| compound | symmetry | theory | result |
|---|---|---|---|
| KSn3As3 | Pnma | r2SCAN+rVV10 | density 5.08 g/cm^3; ΔE vs. competing phases -30 meV atom⁻¹; E_coh 3.23 eV/atom |
| La6ZnSi2 | Immm | r2SCAN | density 5.80 g/cm^3; ΔE vs. competing phases 30 meV atom⁻¹; E_coh 4.27 eV/atom; electronic density of states at the Fermi level N(E_F) 0.79 per eV per atom |
| CdIn2SnN4 | I-42m | r2SCAN | density 6.88 g/cm^3; ΔE vs. competing phases 71 meV atom⁻¹; E_coh 3.52 eV/atom; electronic density of states at the Fermi level N(E_F) 0.00 per eV per atom |
| Y2Zr2N3 | R-3m | r2SCAN | density 6.21 g/cm^3; ΔE vs. competing phases 107 meV atom⁻¹; E_coh 6.46 eV/atom; electronic density of states at the Fermi level N(E_F) 0.55 per eV per atom |